formula, space group, theory, optical birefringence at a wavelength of 193 nm based on the HSE06 electronic structure, real part of the complex refractive index at 193 nm from HSE06 bands
Al1 Mo1 O3, P2₁/m, HSE06, 0.335, 2.21
Cr1 F1 O4 Y1, C2/m, HSE06, 0.322, 1.93